Calculated properties

With r2SCAN on r2SCAN+rVV10 geometries, we obtain for a vacuum-separated ZrO₂ (101) slab containing 6 cation planes and constructed from the tetragonal structure (space group P42/nmc) (indexed on a 3.6 × 3.6 × 5.2 Å cell, clean surfaces, 1 Sn substituting for Zr per 45 Å² cell, dopants in the surface cation layer) (remark: the same calculation in r2SCAN+rVV10 missed its lab check) a segregation energy from the film's middle (negative if favorable) of -0.092 eV per Sn.